(H3O)NO3 (R3); BSE on r2SCAN; nitrogen K-edge XANES linear dichroic signal 21.730 Mb; E_CBM − E_peak for the first N K-edge XANES peak (BSE) 7.1 eV
(HF)3(NF3) (P21); BSE on r2SCAN; nitrogen K-edge XANES linear dichroic signal 9.069 Mb; E_CBM − E_peak for the first N K-edge XANES peak (BSE) 9.6 eV
CNBr (Pmmn); BSE on r2SCAN; nitrogen K-edge XANES linear dichroic signal 14.990 Mb; E_CBM − E_peak for the first N K-edge XANES peak (BSE) 4.8 eV